DFT results

tetragonal Ba5Sb2OSe (P4/mmm) | DFT-LDA (remark: doubtful: it includes the strain energy of another functional's geometry) | formation energy from the elements: -1.8 eV/atom
tetragonal ZrK2F4Br2 (I4/mmm) | SevenNet-0 (machine-learned potential) | mean atomic volume: 26 Å³ per atom
thortveitite-type V2Zn2O7, +1.8% shear, axes [010] and [100] | MGGAC | calculated smallest valence-to-conduction band gap at the same k-point: 3.009 eV
beta-acetonitrile (C2H3N) | vdW-DF3-opt1 | calculated E_gap: 6.0 eV
orthorhombic NiBa3 (Cmmm) | PBEsol+DMFT | calculated E_gap: 0.0 eV
tetragonal Bi5GeS4 (I4/m) | r2SCAN meta-GGA | density ρ: 7.773 g cm⁻³ | nearest-neighbor distance averaged over all atoms: 2.740 angstrom | a-axis lattice constant: 9.603 angstrom | unit-cell edge length c: 5.772 angstrom | ⟨dNN⟩ (Bi site, 6-fold coordination): 3.006 angstrom
tetragonal Al4Ni3Ru2Ta (P4mm) | DFT (PBEsol) | formation energy from the elements: -0.6 eV/atom
orthorhombic GaAlTa6 (Amm2) | DFT (PBEsol) | formation energy from the elements: -0.1 eV/atom